DFT results

[PBEsol] Pd3Ta4Te16 (space group C2/m), relaxed using the r2SCAN functional, b the shortest axis and a the longest (remark: without dispersion, so weakly bound layers or chains may lie too far apart): ρλ product (constant mean free path, from the direction-averaged conductivity) = 53.6 ×10⁻¹⁶ Ω m²
[LAK] OsSc3C4 (space group Immm) (remark: not checked against measurements; the lattice has imaginary phonons at 295 K in one or more functionals): ρ₀λ product along a (constant mean free path approximation) = 29.9 ×10⁻¹⁶ Ω m², resistivity–mean free path product for transport along b, constant-λ approximation = 8.71 ×10⁻¹⁶ Ω m², (ρ₀λ)_c, constant mean free path = 68.3 ×10⁻¹⁶ Ω m², direction-averaged ρ₀λ product (constant mean free path approximation) = 18.4 ×10⁻¹⁶ Ω m²
[r2SCAN] YCoGe2 (space group Cmcm) (remark: not checked against measurements): ρ₀λ product along a (constant mean free path approximation) = 11.6 ×10⁻¹⁶ Ω m², resistivity–mean free path product for transport along b, constant-λ approximation = 36.2 ×10⁻¹⁶ Ω m², (ρ₀λ)_c, constant mean free path = 9.30 ×10⁻¹⁶ Ω m², direction-averaged ρ₀λ product (constant mean free path approximation) = 13.5 ×10⁻¹⁶ Ω m²
[PBEsol] CaAg2 (space group Imma) (remark: not checked against measurements): ρ₀λ product along a (constant mean free path approximation) = 11.9 ×10⁻¹⁶ Ω m², resistivity–mean free path product for transport along b, constant-λ approximation = 18.8 ×10⁻¹⁶ Ω m², (ρ₀λ)_c, constant mean free path = 15.8 ×10⁻¹⁶ Ω m², direction-averaged ρ₀λ product (constant mean free path approximation) = 15.0 ×10⁻¹⁶ Ω m²
[PBEsol] MoB (space group I41/amd) (remark: not checked against measurements): ρ₀λ product along a (constant mean free path approximation) = 9.18 ×10⁻¹⁶ Ω m², (ρ₀λ)_c, constant mean free path = 13.6 ×10⁻¹⁶ Ω m², direction-averaged ρ₀λ product (constant mean free path approximation) = 10.3 ×10⁻¹⁶ Ω m²